{"compound": "Sc4AsS3", "space_group": "I4/mmm", "method": "r2SCAN+rVV10", "shear modulus [GPa]": 63, "E-modulus [GPa]": 157.2}